| Compound | Symmetry | System | Method | Remark | Surface energy γ [J m-2] |
|---|---|---|---|---|---|
| monoclinic As3Se4 | C2/m, no. 12 | (10-1) surface | r2SCAN+D4 | - | 0.3 |
| hexagonal YPdSb | P6_3mc, no. 186 | (10-13) surface | r2SCAN+rVV10 | - | 1.3 |
| monoclinic CuNiO2 | C2/m, no. 12 | (100) surface | r2SCAN+U+rVV10 | - | 1.0 |
| cubic NaAg3HfTe4 | P-43m, no. 215 | (311) surface | r2SCAN | perhaps lowered by a distortion | 0.4 |
| MgRhCuCdSb2 | Cc | (111) surface | r2SCAN+rVV10 | - | 1.1 |
| monoclinic Be2BPN4 | Pc, no. 7 | (230) surface | r2SCAN | - | 1.7 |
| cubic CsBeVO4 | F-43m, no. 216 | (110) surface | r2SCAN | may be polar | 1.8 |
| monoclinic GdCuCd7Zn7Te8Se8 | Cm, no. 8 | (010) surface | r2SCAN+rVV10 | - | 0.6 |
| tetragonal pentaniobium trisilicide | I4/mcm, no. 140 | (114) surface | r2SCAN | - | 2.6 |
| Li3VO4 | Pmn21 | (230) surface | r2SCAN+rVV10 | - | 0.7 |
| tetragonal Mn2Co2Al | I4/mmm, no. 139 | (001) surface | r2SCAN | - | 1.5 |
| triclinic NaSr3SiS3 | P-1, no. 2 | (001) surface | r2SCAN | may be polar | 0.6 |
| hexagonal TbNi4B | P6/mmm, no. 191 | (0001) surface, ISPIN = 1 | r2SCAN | - | 2.0 |
| Ta2Co2GaSb | I-42d | (100) surface, no spin | r2SCAN+rVV10 | - | 2.9 |
| Mn5GaB2 | I4/mcm | (105) surface | r2SCAN | - | 1.9 |
| rhombohedral KHfTi2N4 | R3m, no. 160 | (0001) surface | r2SCAN | - | 0.6 |